Simulation summary

r2SCAN+rVV10 gives a free-standing (011) film of 8 cation layers cut from polar orthorhombic (Pca21) HfO2 (polar axis c, with 3 × (O replaced by 2 F) on each face per 37 Å² cell) (remark: not checked against measurements) a cation interlayer relaxation Δd_1,2 vs. bulk (counted from the P+ surface) of -11.0 %, a cation interlayer relaxation Δd_2,3 vs. bulk (counted from the P+ surface) of 8.1 %, a cation interlayer relaxation Δd_3,4 vs. bulk (counted from the P+ surface) of 1.8 %, a cation interlayer relaxation Δd_4,5 vs. bulk (counted from the P+ surface) of 1.2 %, a cation interlayer relaxation Δd_5,6 vs. bulk (counted from the P+ surface) of -0.5 % and a cation interlayer relaxation Δd_6,7 vs. bulk (counted from the P+ surface) of 10.4 %.
PBEsol ΔSCF on r2SCAN+rVV10 geometries gives a C atom (in C10H18HfNO; bonded to H, 2 C and Hf; one of 5 alike) of the adsorbed product of the step O-Hf(C5H5)(NMe2)2* + iPrOH → O-Hf(C5H5)(NMe2)(OiPr)* + HNMe2 (earlier: HfCp(NMe2)3 binds at O-H and loses NMe2 as HNMe2) on α-cristobalite SiO<sub>2</sub>(101) surface with 4.9 single silanol groups per nm² (coverage 0.61 per nm²) (remark: not checked against measurements; the product may have lower forms) a carbon 1s core-electron binding energy shift (ΔCEBE) relative to C bonded to H, 2 C and Hf in tris(dimethylamino)cyclopentadienyl hafnium vapor of 0.26 eV.
harmonic transition-state theory on optB88-vdW//rev-vdW-DF2 predicts that SiH<sub>2</sub>F<sub>2</sub>* → SiHF<sub>2</sub>* + H* on Rh(100) (remark: the same calculation in rev-vdW-DF2 missed its lab check on barriers; it probably has a faster way to split; no saddle was found on the path; a reactant or product has no intact minimum) has a lg(k<sub>rev</sub>/s⁻¹) at 300 °C, site-normalised, unit coverages of 1.6.
r²SCAN gives Mn migration by the interstitial mechanism in NiSi2 (Fm-3m) (remark: not checked against measurements) a barrier to long-range 3D migration of 3.68 eV and a solution energy at the highest saddle point, relative to bulk Mn of 4.09 eV.
LAK on r2SCAN geometries gives an O atom (of a hydroxyl; neighbours Ga at 1.95 Å (which has 4 O), In at 2.20 Å (5 O), In at 2.35 Å (6 O); H at 0.990 Å; 0.99 Å from the defect) at interstitial H (charge +1; as a hydroxyl; nearest metals Ga at 2.4 Å, In at 2.5 Å, In at 2.8 Å, In at 2.9 Å and In at 3.0 Å) in non-crystalline In–Ga–Zn oxide with [In]:[Ga]:[Zn] = 3:2:1 (remark: such values missed their lab check; a learned potential made the glass; the sign means little, as η is near 1) a ¹⁷O NMR quadrupolar coupling parameter C_Q of -5.01 MHz and a quadrupole asymmetry parameter η of 0.76.
LAK with a full core hole on r2SCAN geometries predicts that an O atom (neighbours In at 2.11 Å (which has 6 O), In at 2.14 Å (5 O), In at 2.15 Å (6 O), In at 2.58 Å (7 O)) in amorphous In-Ga oxide (In:Ga = 3:1) (defect-free, quenched sample 7, 1 eV broadening, energy scale calibrated to ZnO's measured peak) (remark: not checked against measurements; a learned potential made the glass) has an absolute height of the 1st of 3 peaks in the oxygen K-edge absorption spectrum of 0.95 Mb, a σ<sub>abs</sub> at O K-edge peak 2 of 3 of 0.78 Mb and a peak absorption cross section σ<sub>peak</sub> at the oxygen K edge (3rd peak out of 3) of 0.34 Mb.
HSE06 predicts that the Nb<sub>Al</sub> defect in α-Al<sub>2</sub>O<sub>3</sub> (R-3c) (charge +1, spin 1/2, about C1 symmetry, nucleus: O with 3 Al at 1.86 to 2.03 Å and 1 Nb at 2.09 Å, 2.09 Å from the atom with the most spin) has a ¹⁷O A<sub>iso</sub> of -3.52 MHz, a ¹⁷O dipolar hyperfine coupling T (A∥ = a<sub>iso</sub> + 2T) of -4.54 MHz, an e²qQ/h for ¹⁷O of 2.77 MHz, a η of 0.48, a net unpaired spin inside the atomic Voronoi polyhedron of 0.038 electrons and a p-projected spin magnetization within the atom's PAW sphere of 0.012 electrons.
HSE06-D3(BJ)//r2SCAN+rVV10 predicts that the etch reaction LaCl3(s) + 2 Hdmae(g) → LaCl(dmae)2(g) + 2 HCl(g) (dmae = 2-dimethylaminoethoxide) of solid LaCl<sub>3</sub> (P63/m) (remark: only r2SCAN+rVV10 has a lab check's verdict) has an overall reaction energy per removed atom of 3.62 eV.
HISS predicts that a near-interfacial H_i defect in the a-HfO<sub>2</sub>/single-layer WSe<sub>2</sub> heterostructure (5.3 Å into the amorphous HfO2 from interface 1, bonded to 1 O at charge +1, bonded to 3 Hf at charge -1) (remark: one site in one model; one charge is only metastable; the same calculation in HSE06 missed its lab check) has a thermodynamic charge transition level ε(0/-1) relative to the valence band maximum of monolayer WSe<sub>2</sub> of -0.15 eV.
r2SCAN-D4//ωB97X-D3(BJ) gives the pre-reactive complex of the abstraction GaF<sub>3</sub> + GeH<sub>3</sub> → GaF<sub>2</sub> + GeH<sub>3</sub>F in the gas phase (doublet) (remark: not checked against measurements) a ΔH_298 with respect to the isolated reactants of -57.1 kJ mol⁻¹.
HISS + one-dimensional multiphonon theory with HSE06 coupling gives the Ag<sub>Al</sub> defect in wurtzite AlN (net spin 2 μB at charge 0 and 1 μB at charge -1) (remark: from an extrapolated curve; other routes probably dominate; such values missed their lab check badly, and real capture can be far faster) a direct NMP hole capture cross section, 300 K, charge state -1 of 3e-23 cm².
transition-state theory with Eckart tunneling on PW6B95-D3(BJ)//ωB97X-D3(BJ) gives the gas-phase protolysis Ru(EtCp)(dmpd) + HCOOH → Ru(HCOO)(dmpd) + EtCpH (EtCpH: 1-ethylcyclopentadiene, dmpd: 2,4-dimethylpentadienyl) (remark: the same calculation in ωB97M-V missed its lab check on rates) a log10(k<sub>∞</sub>/cm³ molecule⁻¹ s⁻¹) at 100 °C of -36.1, a log10(k<sub>∞</sub>/cm³ molecule⁻¹ s⁻¹) at 200 °C of -31.6, a log10(k<sub>∞</sub>/cm³ molecule⁻¹ s⁻¹) at 300 °C of -28.6 and a log10(k<sub>∞</sub>/cm³ molecule⁻¹ s⁻¹) at 400 °C of -26.5.
r2SCAN+rVV10 predicts that Mg-doped tetragonal (P42/nmc) Hf<sub>0.25</sub>Zr<sub>0.75</sub>O<sub>2</sub> with Mg on 3.12% of cation sites and compensating vacancies on 1.56% of O sites (stress-free, one quasi-random Zr24Hf7MgO63 cell) has an effective number of nearest neighbors of O of 3.4 and a mean bond length at O sites of 2.150 Å.
r2SCAN on HSE06 geometries predicts that the Ga<sub>In</sub>–Mo<sub>In</sub> pair in cubic In<sub>2</sub>O<sub>3</sub> (charge +1, spin 1, on the In site with 6 O at a mean 2.18 Å and the In site with 6 O at a mean 2.19 Å, about C1 symmetry, nucleus: In with 6 O at 2.13 to 2.26 Å, 3.38 Å from the atom with the most spin) (remark: the isotropic part lacks core polarization) has an isotropic part of the ¹¹⁵In hyperfine interaction of 138 MHz and a ¹¹⁵In dipolar hyperfine coupling T (A∥ = A<sub>iso</sub> + 2T) of 2.15 MHz.
r2SCAN with a full core hole gives an O atom (neighbours Ga at 1.92 Å (which has 4 O), Ga at 1.97 Å (4 O), In at 2.18 Å (5 O); 2.51 Å from the defect) at an O vacancy (charge +2; the missing O was bonded to 1 In and 2 Ga; nearest metals Ga at 2.3 Å, In at 2.3 Å, Ga at 2.8 Å, Ga at 3.2 Å and Ga at 3.2 Å) in non-crystalline In–Ga–Zn oxide with [In]:[Ga]:[Zn] = 1:3:2 (1 eV broadening, energy scale calibrated to ZnO's measured peak) (remark: such values missed their lab check; a learned potential made the glass) an O K-edge absorption onset at a cross section of 0.25 Mb of 531.73 eV, a centroid energy of the O K-edge absorption spectrum between 528 and 548 eV of 538.59 eV, a location of the 1st of 5 maxima in the O K-edge absorption cross-section of 533.1 eV, an energy of the 2nd of 5 maxima in the oxygen K-edge X-ray absorption spectrum of 535.1 eV, an O K-edge XAS peak energy E<sub>peak</sub> (3rd of 5) of 537.0 eV and a 4th peak energy in O K-XANES (of 5 peaks) of 540.1 eV.
B3LYP-D4/C-PCM gives the first intermediate (INT1) of the OH⁻-induced Si-Si bond cleavage in Si(SiH<sub>3</sub>)F<sub>2</sub>-SiH<sub>3</sub> (silicon cluster model) in water (2 further explicit waters, etchant at 1 mol/L, associative path; at this point: adduct) a d(Si–Si) for the bond to the leaving group of 2.357 Å, a new Si–O bond length of 1.700 Å and a ∠(new bond, bond to LG) of 119 °.